Task: estimate the MACE-MPA-0 (machine-learned potential) result for a (010)-oriented orthorhombic TaPt2Si3 surface (Pmc2_1, #26) (film 9.3 angstroms in thickness).
Answer: E_surf 2.27 J/m2

Task: estimate the GGA-PBEsol result for a (100)-oriented tetragonal SrZn2InGa surface (I4mm, #107) (film 8.8 angstroms in thickness).
Answer: E_surf 0.92 J/m2

Task: estimate the HSE06 hybrid DFT result for a (110)-oriented tetragonal La5Ga4Al surface (P4/mmm, #123) (film 10.5 angstroms in thickness) (remark: doubtful: it includes the strain energy of another functional's geometry).
Answer: E_surf 0.90 J/m2

Q: What does r2SCAN meta-GGA give for a (110)-oriented cubic MgScGa surface (F-43m, #216) (film 9.0 angstroms in thickness)?
A: The E_surf is 1.15 J/m2.